Computed values

With r2SCAN, we obtain for Fe2Mn13 (space group P-1, triclinic) an E_form of 0.04 eV/atom.

In experiments on Al2Si2O7 (phase not stated), the formation enthalpy is -767.5 kcal/mol (298 K). With r²SCAN+rVV10, we obtain for Al2Si2O7 (space group C2/c, monoclinic) an E_form of -3.19 eV/atom.

Calculations on Al2PdFe2B2 (space group Cmmm, orthorhombic) with r2SCAN yield an E_form of -0.46 eV/atom.

With r2SCAN, we obtain for CdScLa (space group P4/nmm, tetragonal) an E_form of -0.20 eV/atom.